We ran rev-vdW-DF2 on the band of the antisymmetric N-H stretch of hydrogen-bonded NH2 bonded to Si (one mode per cell) at the reacting site after the step N-H* + Si(nPr)(OMe)3 → N-Si(nPr)(OMe)2* + MeOH on β-phase Si3N4 (0001) surface with areal densities of 6.0 NH2/nm² and 6.0 NH/nm² (1.5 nm² cell) (remark: the product may have lower forms) and found that its mean length of the stretching bonds is 1.021 Å. We ran LAK on r²SCAN geometries on InAlP2 (space group P-4m2) in which Cd replaces 6.25% of the Al atoms (6.8×10²⁰ cm⁻³) (ordered alloy, periodic array of neutral dopants, at the undoped r2SCAN lattice, no spin-orbit coupling) (remark: not checked against measurements; the mass is rough, as the band is strongly mixed) and found that its band velocity relative to the undoped band's (corrected for the array's band folding, at the Fermi surface) is 0.91. We ran CCSD(T)//ωB97X-D3(BJ) on the gas-phase dissociative electron attachment e⁻ + ScH(NMe2)2 → Sc(NMe2)2 + H⁻ (remark: not checked against measurements) and found that its thermochemical threshold energy at 0 K is 2.49 eV. We ran HSE06 hybrid DFT on Hf substitutional at the Pt site of freestanding single-layer 1T-PtSe2 (remark: such sites, shapes and spins missed their lab check) and found that its net spin moment (charge +1) is 1 μB, its distance from the Hf atom to its nearest neighbour, Se (charge +1) is 2.62 Å, its Bader charge of the Hf atom (charge +1) is 2.12 e, its net spin moment (charge 0) is 0.0 μB, its distance from the Hf atom to its nearest neighbour, Se (charge 0) is 2.62 Å and its Bader charge of the Hf atom (charge 0) is 2.15 e. When SiH4* dissociation to SiH3* + H* on I/Mo(321) with 6.3 I atoms/nm² (1.11 nm² cell) is calculated with optB88-vdW//rev-vdW-DF2 (remark: the same calculation in rev-vdW-DF2 missed its lab check on clean surfaces' barriers; an adsorbed state may be short-lived; it may split as it lands), the activation barrier from the adsorbed reactant is 0.02 eV. When the removal of one surface atom as SiF2(g) on initially bare Si(111)-(2×2) adatom–rest-atom surface after adsorption of 3.9 HF per nm² (1.53 nm² cell) is calculated with HSE06//r²SCAN+rVV10 (remark: not checked against measurements; a rebuilt layer, which a real surface needn't reach; an upper bound), the removal energy (at the easiest site found, with any ligands taken from the surface) is 2.24 eV. When the reaction Ir(C2H4)2(acac)* → Ir(CH3C(O)CC(CH3)O)(C2H4)2* + H* on Ir(111) precovered with 5.6 CO per nm² (1.61 nm² cell, acac: acetylacetonate) is calculated with RPBE//rev-vdW-DF2 (remark: the barrier may be too high, as the path starts above the reactants' lowest state; the reactant is unbound in this method, so this means little), the activation barrier from the adsorbed reactant is 1.21 eV. We ran harmonic transition-state theory on RPBE//rev-vdW-DF2 on Al–N(CH3)2 bond scission in surface-bound Al(N(CH3)2)3, yielding Al(N(CH3)2)2* and N(CH3)2*, on Al/Ni-terminated NiAl(110) with a coadsorbed CO layer of 8.5 per nm² (1.64 nm² cell) (remark: the surface itself rearranges; may be too fast, as any rise to the separated fragments isn't counted; the reactant is unbound in this method, so this means little) and found that its log10 of the forward rate constant in s⁻¹ (200 °C) is -14.2, its log10 of the forward rate constant in s⁻¹ (300 °C) is -10.0 and its log10 of the forward rate constant in s⁻¹ (400 °C) is -7.0. We ran DFT (PBEsol) on Ru24Ta36C40 in the amorphous state (melt-quenched) (remark: some light atoms bonded to each other; one sample is partly crystalline; a learned potential made the glass) and found that its typical distance from Ru to the nearest Ru is 2.68 Å, its typical distance from Ru to the nearest Ta is 2.69 Å, its typical distance from Ru to the nearest C is 2.03 Å, its typical distance from Ta to the nearest Ta is 2.94 Å, its typical distance from Ta to the nearest C is 2.13 Å and its typical distance from C to the nearest C is 2.77 Å. We ran LAK on r²SCAN geometries on a Ga atom (bonded to 4 O; to 5 O without the defect; 2.13 Å from the defect) at an O vacancy (charge 0; the missing O was bonded to 3 Ga; nearest metals Ga at 1.7 Å, Ga at 1.7 Å, Ga at 2.1 Å, Ga at 3.1 Å and Ga at 3.2 Å) in Ga2O3 (amorphous) (remark: such values missed their lab check; a learned potential made the glass) and found that its quadrupole coupling C_Q of ⁷¹Ga is -19.5 MHz. When an In atom (bonded to 5 O and 1 H; to 6 O without the defect; 2.09 Å from the defect) at an O vacancy holding two H (charge +2; as one H on metal and a hydroxyl; the missing O was bonded to 3 In and 1 Zn; nearest metals In at 2.2 Å, In at 2.4 Å, Zn at 2.5 Å, In at 3.1 Å and In at 3.2 Å) in amorphous phase of In-Ga-Zn-O with 1:3:6 cation stoichiometry is calculated with r2SCAN meta-GGA (remark: such values missed their lab check, which had only other elements; a learned potential made the glass), the quadrupole coupling C_Q of ¹¹⁵In is 212 MHz and the field-gradient asymmetry η is 0.17. We ran DFT (PBEsol) on the band of the O-H stretch of weakly hydrogen-bonded OH bonded to Hf and Si (one mode per cell) at the reacting site after the step O-Hf(OMe)3* + H2S → O-Hf(OMe)2(SH)* + MeOH (earlier: Hf(OMe)4 monomer binds at O-H and loses OMe as MeOH) on Q³ α-cristobalite SiO2(101) surface (4.9 SiOH nm⁻²) (1.6 nm² cell) (remark: the product may have lower forms) and found that its mean length of the stretching bonds is 0.995 Å.